Computed values

We ran DFT (r2SCAN) on monoclinic ordered Zn0.6Cd0.2Hg0.2Se0.2Te0.8 (space group Pm) (-1.5% uniaxial strain parallel to [010]) and found that its longest Hg bond length in the first coordination shell is 2.806 angstrom and its mean strain normal to the load axis is 0.465 %.
We ran DFT (r2SCAN) on orthorhombic ordered Hg0.75Zn0.25Se (space group Amm2) and found that its longest Hg bond length in the first coordination shell is 2.688 angstrom.
We ran DFT (r2SCAN) on AgCuHgGeSe4 (space group Ama2) (-1.2% uniaxial strain along [100]) and found that its longest Hg bond length in the first coordination shell is 2.718 angstrom and its mean strain normal to the load axis is 0.576 %.
We ran hybrid DFT (HSE06) on orthorhombic cadmium iron mercury telluride Cd2FeHgTe4 (space group Pmm2) (+1.5% uniaxial strain parallel to [010]) and found that its longest Hg bond length in the first coordination shell is 2.848 angstrom and its mean strain normal to the load axis is -0.491 %.
We ran hybrid DFT (HSE06) on monoclinic potassium silver mercury sulfide KAgHgS2 (space group C2/m) ((010) plane strained biaxially by +1.5%) and found that its longest Hg bond length in the first coordination shell is 2.550 angstrom and its lattice strain Δd/d_0 of the (010) planes is -0.698 %.
We ran DFT (r2SCAN) on orthorhombic ordered Cd0.4Hg0.6S0.4Te0.6 (space group Imm2) (under 4.5 GPa) and found that its longest Hg bond length in the first coordination shell is 3.068 angstrom and its (V − V_0)/V_0 is -6.830 %.
We ran r2SCAN+D3(BJ) on Hg3Bi2S2Cl8 (space group C2/m) (+1.6% biaxial strain in the (100) plane) and found that its longest Hg bond length in the first coordination shell is 2.420 angstrom and its lattice strain Δd/d_0 of the (100) planes is -1.309 %.
When monoclinic sodium mercury selenide NaHgSe (space group C2/m) (-1% uniaxial strain parallel to [001]) is calculated with DFT (PBEsol), the longest Hg bond length in the first coordination shell is 2.611 angstrom and the mean strain normal to the load axis is 0.283 %.
We ran DFT (r2SCAN) on monoclinic ordered HgS0.6Se0.4 (space group Cm) (+0.8% uniaxial strain parallel to [010]) and found that its longest Hg bond length in the first coordination shell is 2.683 angstrom and its mean strain normal to the load axis is -0.307 %.
We ran r2SCAN+D3(BJ) on monoclinic Hg2SO4 (space group P2/c) ((001) plane strained biaxially by -1.2%) and found that its longest Hg bond length in the first coordination shell is 2.200 angstrom and its lattice strain Δd/d_0 of the (001) planes is 1.549 %.
When triclinic C12H10Cl2HgN2O4 (space group P-1) ((001) plane strained biaxially by -3%) is calculated with HSE06+D3, the longest Hg bond length in the first coordination shell is 2.926 angstrom.
We ran DFT (r2SCAN) on orthorhombic ordered Hg0.8Zn0.2Se0.8Te0.2 (space group Imm2) ((001) plane strained biaxially by +1%) and found that its longest Hg bond length in the first coordination shell is 2.813 angstrom and its lattice strain Δd/d_0 of the (001) planes is -1.443 %.
We ran HSE06+D3 on montroydite (HgO) ((010) plane strained biaxially by -0.8%) and found that its longest Hg bond length in the first coordination shell is 2.031 angstrom and its lattice strain Δd/d_0 of the (010) planes is 0.901 %.
We ran DFT (PBEsol) on HgAsP (space group C2) (-1.2% uniaxial strain along [010]) and found that its longest Hg bond length in the first coordination shell is 3.217 angstrom and its mean strain normal to the load axis is 0.218 %.
We ran DFT (PBEsol) on monoclinic manganese mercury fluoride MnHgF2 (space group C2/m) ((001) plane strained biaxially by +3%) and found that its longest Hg bond length in the first coordination shell is 3.499 angstrom and its lattice strain Δd/d_0 of the (001) planes is -4.628 %.
We ran DFT (PBEsol) on monoclinic Hg2PbBi5 intermetallic (space group Cm) ((010) plane strained biaxially by +2.4%) and found that its longest Hg bond length in the first coordination shell is 4.022 angstrom and its lattice strain Δd/d_0 of the (010) planes is -3.183 %.
We ran HSE06+D3 on monoclinic mercury nitride HgN3 (space group P2_1/c) (under 1 GPa) and found that its longest Hg bond length in the first coordination shell is 2.172 angstrom and its (V − V_0)/V_0 is -4.779 %.
When triclinic silver gold mercury oxide Ag3AuHg2O8 (space group P-1) (+1% uniaxial strain parallel to [100]) is calculated with hybrid DFT (HSE06), the longest Hg bond length in the first coordination shell is 2.591 angstrom and the mean strain normal to the load axis is -0.338 %.
We ran hybrid DFT (HSE06) on triclinic silver gold mercury sulfide AgAu3Hg4S4 (space group P-1) ((100) plane strained biaxially by -1.5%) and found that its longest Hg bond length in the first coordination shell is 2.620 angstrom and its lattice strain Δd/d_0 of the (100) planes is 1.245 %.
When monoclinic Hf3CdHg2Ga6 intermetallic (space group C2/m) (under 9 GPa) is calculated with DFT (r2SCAN), the longest Hg bond length in the first coordination shell is 2.946 angstrom and the (V − V_0)/V_0 is -6.767 %.
When C14H8Hg2I4S6 (space group P-1) (+2.25% biaxial strain in the (001) plane) is calculated with HSE06+D3, the longest Hg bond length in the first coordination shell is 2.870 angstrom and the lattice strain Δd/d_0 of the (001) planes is -2.182 %.
We ran DFT (r2SCAN) on orthorhombic ordered Cd0.5Hg0.5S0.5Se0.5 (space group Ima2) and found that its longest Hg bond length in the first coordination shell is 2.665 angstrom.